Simulation summary

Task: estimate the PBEsol+DMFT result for W3NbC2Si2 (#156).
Answer: calculated electronic band gap 0.00 eV

Task: estimate the vdW-DF-cx result for K2RbBiF6 (R3).
Answer: volume 20.3 Å³/atom

Task: estimate the PET-OMat-S (machine-learned potential) result for Sc4In3N7 (#166).
Answer: lowest optical-branch frequency at the BZ center (negative for an imaginary mode) 67.09 cm-1, directionally averaged lattice thermal conductivity κ_L at 300 K 6.898 W/m-K, lattice thermal conductivity κ_⊥ (normal to c) at 300 K 7.631 W/m-K, c-axis lattice thermal conductivity at 300 K 5.433 W/m-K and isotropic average of the lattice thermal conductivity tensor at 300 K in the absence of isotopic disorder 6.901 W/m-K

Task: estimate the HSE06 result for ordered AlP0.75As0.25 (#160) (-1.5% (0001) biaxial strain).
Answer: calculated electronic band gap 1.86 eV

Q: What does r2SCAN give for CuAg2C3N3S3 (#8)?
A: The directional harmonic mean hole mass ⟨1/m_h*⟩⁻¹ is 0.802 m_0, the ω_max(Γ) of the simulation cell is 2203 cm-1 and the energy relative to the composition-weighted average of CuCNS and AgCNS in their R3m forms is 2.953 meV atom⁻¹.

Task: estimate the r2SCAN result for Ga3Al2N4P (#8) (+1% (010) biaxial strain).
Answer: volume 12.6 Å³/atom

Task: estimate the r2SCAN result for ordered In0.4Ga0.4Al0.2As (#44).
Answer: directional harmonic mean hole mass ⟨1/m_h*⟩⁻¹ 0.120 m_0

Task: estimate the PBEsol result for Ag2HgSiS2Se2 (#42).
Answer: VRH shear modulus G 16.28 GPa, Hill-averaged Young's modulus 44.86 GPa, isotropic Poisson ratio (VRH) 0.378, polycrystalline longitudinal elastic wave velocity v_l 3.743 km/s, transverse elastic wave velocity in the polycrystal 1.658 km/s and θ_D from the mean sound velocity 194.9 K

Task: estimate the PBEsol result for Sc2In2YN5 (#160).
Answer: ΔE_f -1.09 eV/atom

Q: What does r2SCAN give for ScLuO3 (#187)?
A: The volume is 15.9 Å³/atom.

Task: estimate the PBEsol result for PbSi4C2Ge3 (Imm2).
Answer: bulk modulus B 89 GPa

Q: What does optPBE-vdW give for FeRh3Al2 (#123) (ε = +3% along [100], all other strain components zero)?
A: The mean density of states in a window of roughly ±0.2 eV centred on E_F is 0.584 states/eV per atom, the spin polarization near the Fermi level is -64.49 %, the largest atomic spin magnetic moment is 3.160 Bohr magnetons, the strain energy per atom is 9.371 meV atom⁻¹ and the applied uniaxial stress (σ > 0 for tension) is 7.151 GPa.

Task: estimate the SevenNet-l3i5+D3(BJ) (machine-learned potential) result for BaTiF6 (#67) (at the lattice parameters of BaZrF6) (remark: without LO-TO splitting).
Answer: maximum zone-center phonon frequency (no LO-TO splitting) 536 cm-1

Q: What does r2SCAN give for Ge9Si (R3m)?
A: The lowest optical-branch frequency at the BZ center (negative for an imaginary mode) is 49.49 cm-1.

Task: estimate the LDA result for CaBi2S2O2 (#8) (remark: doubtful: the cell and its end members may not have kept one structure).
Answer: energy relative to the composition-weighted average of CaBi2O4 and CaBi2S4 in their C2/m forms 111.8 meV atom⁻¹

Q: What does HSEsol give for Si5C (P3m1) (remark: without LO-TO splitting)?
A: The maximum zone-center phonon frequency (no LO-TO splitting) is 763 cm-1.

Task: estimate the AM05 result for Ba2ScSbO6 (#225) (+0.75% (001) biaxial strain).
Answer: ε_∞ (isotropic average) 4.550, isotropically averaged refractive index n(λ → ∞) 2.133 and extraordinary minus ordinary refractive index 0.003

Q: What does TPSS give for MoIr3 (Pm-3m)?
A: The mean density of states in a window of roughly ±0.2 eV centred on E_F is 0.787 states/eV per atom and the avg. Fermi velocity v_F is 4.703 10⁵ m/s.

Q: What does HSE06 give for Y3Zn2 (Cmmm)?
A: The volume is 26.2 Å³/atom.

Task: estimate the PBEsol result for ordered RbAl0.25Ga0.75Si0.5Ge0.5 (#44) (ε = +2.4% along [001], all other strain components zero).
Answer: strain energy per atom 5.023 meV atom⁻¹ and applied uniaxial stress (σ > 0 for tension) 2.141 GPa

Task: estimate the LDA result for ordered CdSn0.5Si0.5N2 (#82).
Answer: C13 137.6 GPa, C33 202.9 GPa, C44 103.4 GPa, isotropic Poisson ratio (VRH) 0.308, polycrystalline longitudinal elastic wave velocity v_l 6.220 km/s and transverse elastic wave velocity in the polycrystal 3.276 km/s

Q: What does r2SCAN+SOC give for PdNi2AgSn2 (#65)?
A: The mean density of states in a window of roughly ±0.2 eV centred on E_F is 0.490 states/eV per atom.

Q: What does r2SCAN give for delta-WN (#187)?
A: The mean density of states in a window of roughly ±0.4 eV centred on E_F is 0.517 states/eV per atom.

Task: estimate the MS1 result for Sr2AgCuAs2 (P-6m2).
Answer: ΔE_f -0.82 eV/atom

Q: What does HSE06 give for YAlSi (#187)?
A: The calculated electronic band gap is 0.00 eV.

Task: estimate the MS-PBEl result for MoPt (P21/m) (remark: doubtful: it includes the strain energy of another functional's geometry).
Answer: ΔE_f -0.22 eV/atom

Task: estimate the r2SCAN+SOC result for Hg3Cu (#139).
Answer: mean density of states in a window of roughly ±0.2 eV centred on E_F 0.334 states/eV per atom

Task: estimate the r2SCAN result for Ca6S5Se (#12) (P = 8 GPa).
Answer: a 6.779 angstrom, b-axis length 11.74 angstrom, cell length c 6.778 angstrom, ρ 3.133 g/cm3, mean nearest-neighbour distance 2.742 angstrom and smallest first-neighbour distance of selenium 2.811 angstrom

Q: What does PBEsol+U give for LuAlO3 (#167)?
A: The volume is 9.9 Å³/atom.

Q: What does PBEsol give for LaScZn4 (P6/mmm)?
A: The mean density of states in a window of roughly ±0.2 eV centred on E_F is 0.963 states/eV per atom, the VRH shear modulus G is 38.09 GPa, the Hill-averaged Young's modulus is 97.77 GPa, the C11 is 155.9 GPa, the C12 is 49.29 GPa and the C13 is 38.94 GPa.

Task: estimate the r2SCAN result for ordered Cd0.6Hg0.4S0.8Te0.2 (#44) (+1.5% (100) biaxial strain).
Answer: first-shell Hg bond distance (max.) 2.811 angstrom and out-of-plane strain normal to (100) -1.427 %

Q: What does PBEsol give for ordered K0.5Rb1.5PdH2 (#38)?
A: The bulk modulus B is 17 GPa.